When GaVC2 (R3m) is calculated with PET-OMat-S (machine-learned potential), the Voigt–Reuss–Hill shear modulus is 49.52 GPa, the isotropic Young's modulus in the Voigt–Reuss–Hill (VRH) scheme is 134.3 GPa, the c11 is 253.5 GPa, the c12 is 132.0 GPa, the c13 is 102.0 GPa and the c33 is 225.3 GPa.
We ran SCAN on Co2Ni2HfZrSi4 (C222) (remark: doubtful: it includes the strain energy of another functional's geometry) and found that its formation energy is -0.8 eV/atom.
As measured, CsCrCl3 (phase not stated) has an ordered moment of 3.2 μB (for Cr, neutron diffraction). When β-CsCrCl3 is calculated with HSE06 (remark: not the ground state), the highest spin moment of any atom is 3.427 Bohr magnetons.
When a sheet of TaSn3Se8 (C2/m) (1 layer) is calculated with r2SCAN+D3(BJ) (remark: doubtful), the electronic density of states near the Fermi level (within about 0.2 eV) is 0.232 states/eV per atom.
We ran PBEsol on the (110) surface of VPtNi (Pmmm) (4.3 Å film) and found that its surface formation energy is 2.2 J/m2.
We ran LDA on an ultrathin sheet of InTe and found that its calculated VBM–CBM gap is 1.3 eV.
When the (0001) surface of 4H-Ge (P63/mmc) (6.6 Å film, hydrogen-capped) is calculated with PET-OMAD-S (machine-learned potential), the γ (relative to bulk and molecular H2) is 0.267 J/m2.
We ran PBE on SbVO4 (100) (I-4m2) (3.9 Å film) and found that its calculated smallest valence-to-conduction band gap at the same k-point is 2.465 eV.